Computed values

formula; space group; system; theory; result; lab value
tetragonal PbTiO3; P4mm; -1% biaxial strain in the (110) plane; G0W0+BSE; refractive index at 589 nm including excitonic effects 2.429; unstrained PbTiO3 (tetragonal, P4mm): refractive index = 2.75 (at 589 nm)
ZnHg3Te4; P-43m; -; PBEsol+D3; mean atomic volume 32.4 Å³ per atom; -
HgSb2Se2Cl2; C2/m; +2.4% biaxial strain in the (001) plane, other dimensions held; r2SCAN meta-GGA; "min. optical phonon freq. at Γ (imag. as negative) -58.75 cm⁻¹; direction-averaged optical dielectric constant 7.271; directionally averaged long-wavelength refractive index 2.696"; -
TaW3N4; Amm2; -; HSE06 hybrid DFT; calculated band gap 0.00 eV; -